## HfZr3S8 in I-42m, at a pressure of 0.5 GPa
DFT-PBE results
effective mass of electrons: 0.28 m_e

## Sr2HfSnO6 in C2/m
AM05 results
effective mass of electrons: 0.39 m_e